When Sn2ZrO4 (P42/mbc) is calculated with DFT (PBEsol) (remark: without LO-TO splitting), the top optical phonon is 631 cm-1.

We ran PBE+U on VBiO3 (Pnma) and found that its lattice constant a is 5.778 Å, its lattice constant b is 7.890 Å and its lattice constant c is 5.492 Å.

We ran SG4 on Zr5Si4 (R-3m) (+0.75% biaxial strain in the (0001) plane) and found that its density of states within about 0.2 eV of the Fermi level is 0.358 states/eV per atom and its mean in-plane stress, positive in tension is 0.586 GPa.

We ran rVV10 on C18H4I4N4S4 (P-1) (remark: doubtful) and found that its mean electron mass is 1.44 m_e.

When PbHg3Te4 (I-42m) is calculated with DFT (PBEsol) (remark: without LO-TO splitting), the top optical phonon is 129 cm-1.

We ran PBEsol+DMFT on Cr5Fe (Cmmm) and found that its largest lasting moment of a d shell in the paramagnet is 1.106 μB, its largest instantaneous moment of a d shell is 2.000 μB and its mass enhancement of the quasiparticles is 1.926.

When Ti6AlSnC2 (Fm-3m) is calculated with optB86b-vdW+SOC, the density of states within about 0.2 eV of the Fermi level is 0.736 states/eV per atom.

We ran AM05 on Ta4Pt3 (P6/mmm) (remark: doubtful: it includes the strain energy of another functional's geometry) and found that its energy of formation is -0.49 eV/atom.

We ran r2SCAN meta-GGA on Y5LiIn4 (P4/mmm) and found that its lattice constant a is 3.644 Å, its lattice constant c is 19.75 Å, its density is 5.765 g/cm³, its mean distance to the nearest neighbour is 3.233 Å, its shortest distance from In to its first shell of neighbours is 3.205 Å and its longest distance from In to its first shell of neighbours is 4.054 Å.

We ran HSE06 hybrid DFT on ScGa2Al2 (I4/mmm) and found that its density of states within about 0.2 eV of the Fermi level is 0.331 states/eV per atom.

We ran LAK on Ti3MoSi4 (Pm) and found that its density of states within about 0.2 eV of the Fermi level is 0.506 states/eV per atom.

When BaSrGeAs2 (P21) is calculated with r2SCAN meta-GGA, the lattice constant a is 7.573 Å, the lattice constant b is 9.530 Å, the lattice constant c is 8.636 Å, the density is 4.960 g/cm³, the mean distance to the nearest neighbour is 2.717 Å and the β of the conventional cell is 106.0 °.

When HfRuGe (P-6m2) is calculated with DFT-LDA, the energy of formation is -0.60 eV/atom.

We ran rev-vdW-DF2 on ordered ZrS1.2Te0.8 (P3m1) and found that its density of states within about 0.4 eV of the Fermi level is 0.321 states/eV per atom.

We ran r2SCAN meta-GGA on PbO2 (Pnma) and found that its energy of formation is -0.93 eV/atom. In experiments on PbO2 (tetragonal, P42/mnm), the formation enthalpy is -277 kJ/mol.

We ran DFT (PBEsol) on Cd5SeTe4 (I-4) and found that its lowest optical phonon at the zone centre (negative if imaginary) is 40.10 cm⁻¹.

We ran rev-vdW-DF2 on Ge2In2S5 (P-3m1) and found that its hole mass (harmonic mean over directions) is 0.726 m_e.

We ran r2SCAN meta-GGA on MgPd4Zn2Ga (Cmmm) (at 16 GPa) and found that its lattice constant a is 5.640 Å, its lattice constant b is 16.98 Å, its lattice constant c is 6.636 Å, its density is 10.20 g/cm³, its mean distance to the nearest neighbour is 2.578 Å and its shortest distance from Zn to its first shell of neighbours is 2.584 Å.

When BaAgNaSe2 (Cmme) is calculated with r2SCAN meta-GGA (remark: doubtful), the hole mass (harmonic mean over directions) is 0.689 m_e.

We ran r2SCAN meta-GGA on a 2D slab of AgF (+1% biaxial strain in its plane) and found that its mean distance to the nearest neighbour is 2.394 Å, its height between the outermost atoms is 2.787 Å, its shortest distance from Ag to its first shell of neighbours is 2.394 Å and its longest distance from Ag to its first shell of neighbours is 2.394 Å.

We ran BEEF-vdW on LaCuO3 (R-3c) (+2% uniaxial strain along [11-20]) and found that its reflectance at 589 nm is 44.58 %, its refractive index at 589 nm is 1.280, its extinction coefficient at 589 nm is 2.010, its refractive index at 193 nm is 2.313 and its extinction coefficient at 193 nm is 0.473.

When WSSe (R3m) is calculated with rVV10, the bulk modulus is 55 GPa.

We ran r2SCAN meta-GGA on a sheet of ScGeBiTe4 (+1% biaxial strain in its plane) and found that its computed smallest direct gap is 1.016 eV.

We ran HSEsol on Co2PdPtNi5 (P-1) (P-1 order with 100% unlike pairs) (remark: doubtful: it includes the strain energy of another functional's geometry) and found that its energy relative to the Cm order is -4.698 meV/atom.